We ran r²SCAN+U on Ni2GaO4 (Fd-3m) and found that its colour CIELAB (L*) is 35, its colour CIELAB (a*) is 34, its colour CIELAB (b*) is -2 and its colour CIELAB (C*) is 34.
When LaPd2Zn3 (P6/mmm) is calculated with DFT (r2SCAN), the colour CIELAB (a*) is 9.
When MgAlF6 (Fm-3m) is calculated with DFT (r2SCAN), the colour CIELAB (L*) is 14, the colour CIELAB (a*) is -10, the colour CIELAB (b*) is 20 and the colour CIELAB (C*) is 22.
When Ba2Pd2In (C2/c) is calculated with DFT (r2SCAN), the colour CIELAB (a*) is 4.